Calculated properties

formula & space group & case & theory & remark & result & expt. \\
\hline
W3MoTe4Se4 & Pm & - & optB86b-vdW & doubtful: it includes the strain energy of another functional's geometry & enthalpy of formation -0.31 eV per atom & - \\
orthorhombic diantimony triselenide & Pnma, no. 62 & - & DFT (LDA) & - & theoretical band-gap energy 0.70 eV & band gap = 1.2 eV (orthorhombic, 0 K, approximate) \\
monoclinic Mg5 O6 Zn1 & C2/m, no. 12 & N_O (next to 4 Mg and 2 Zn), 1/12 substitution & DFT (PBEsol) & - & net spin magnetization integrated over the cell 1 Bohr magnetons; highest spin magnetic moment among all atomic sites 0.441 Bohr magnetons & - \\
tetragonal H4 K2 Pt1 & I4/mmm, no. 139 & (100) facet, 5.7 Å thick & DFT (PBEsol) & - & vertical distance between the film's topmost and bottommost nuclei 4.707 Å; minimum distance between any two atoms 1.637 Å & - \\
rhombohedral F2 Lu1 Se2 Y1 & R-3m, no. 166 & (11-20) facet, 4.0 Å thick & hybrid DFT (HSE06) & - & theoretical band-gap energy 3.71 eV & - \\
Ge1 S2 Se3 Sn2 Te1 & - & two-dimensional crystal & DFT (PBE) & - & mean NN distance 2.616 Å; vertical height h between the lowest and highest atoms 3.575 Å; cell length a 3.728 Å; b 19.72 Å; mean interatomic distance between tin and its 6 nearest neighbouring atoms 2.755 Å; mean interatomic distance between germanium and its 6 nearest neighbouring atoms 2.555 Å & - \\
SiH & P-3m1 & sheet, 5 layers & DFT (LDA) & - & electron affinity 3.34 eV & - \\
BiSbSe2Te & R3m & sheet, 3 layers & PBE+D3 & - & electron affinity 4.77 eV & - \\
WSiC2 & P3m1 & - & PW91 & - & N(E) within ~0.4 eV of E_F 0.383 states/eV per atom & - \\
tetragonal ordered Sn0.5Si0.5O2 & P-421m, no. 113 & (100) facet, 4.4 Å thick & HSE06@PBE & - & theoretical band-gap energy 4.61 eV & - \\
tetragonal As3 Se1 Zr2 & P4mm, no. 99 & neutral As_Se, supercell size: 24 atoms, reference: pure elements & PET-OMat-S (machine-learned potential) & - & defect formation energy 0.64 eV & - \\
CdCuSe2 & R3m & - & DFT (PBE) & - & volume per atom 25.7 Å³/atom & - \\